First-principles data

- orthorhombic ordered In$_{0.5}$Al$_{0.5}$Sb$_{0.5}$As$_{0.5}$ [Pmm2, no. 25]: PBEsol volume 28.5 Å³ per atom
- tetragonal BiNi$_3$ [I4/mmm, no. 139]: PBEsol formation energy 0.15 eV per atom
- YHgPb [P63mc]: MACE-MPA-0 (machine-learned potential) (remark: doubtful: it relaxed to a cell whose proportions differ from the given one's by over 8%) elastic constant C11 57.30 GPa, elastic constant C12 58.32 GPa, elastic constant C13 39.05 GPa, elastic constant C33 44.33 GPa, elastic constant C44 17.50 GPa
- NiAuPd3In [P-6m2]: TM formation energy -0.17 eV per atom
- Cd2SiGeP3Sb [P1]: PET-MAD-S 1.6+D3(BJ) (machine-learned potential) shear modulus (Hill average) 31.71 GPa, Young's modulus (Hill average) 82.32 GPa, Poisson's ratio (Hill average) 0.298, longitudinal speed of sound in a polycrystal 4.799 km/s, transverse speed of sound in a polycrystal 2.574 km/s, elastic Debye temperature 299.0 K
- triclinic C$_4$H$_9$NO$_2$Se [P$\bar{1}$, no. 2]: HSE06+D3(BJ) calculated band gap 5.13 eV
- cubic NbHf$_3$N [Pm$\bar{3}$m, no. 221]: r2SCAN density 12.22 g/cm³, mean distance to the nearest neighbour 2.402 Å, lattice constant a 4.436 Å, mean distance from the Nb site to its 12 nearest neighbours 3.137 Å
- rhombohedral BiGaCd$_2$O$_6$ [R3, no. 146]: MACE-MPA-0 (machine-learned potential) shear modulus (Hill average) 49.98 GPa, Young's modulus (Hill average) 133.6 GPa, elastic constant C11 243.6 GPa, elastic constant C12 129.5 GPa, elastic constant C13 91.51 GPa, elastic constant C33 161.6 GPa
- BiOF [R-3m], +4.5% shear strain between [1-100] and [0001]: HSE06+D3 (remark: doubtful) hole mass (harmonic mean over directions) 1.642 m_e
- monoclinic WNb$_2$SiGe$_5$ [C2, no. 5]: PET-MAD-S 1.6 (machine-learned potential) bulk modulus 149 GPa
- rhombohedral MoCo$_3$Nb$_2$ [R$\bar{3}$m, no. 166]: PBEsol volume 13.3 Å³ per atom
- triclinic C$_{18}$H$_{12}$F$_4$ [P$\bar{1}$, no. 2], [010] axis strained uniaxially by -2%: HSE06+D3 calculated smallest direct gap 2.397 eV, energy relative to the unstrained cell -0.117 meV/atom, uniaxial stress, positive in tension 0.047 GPa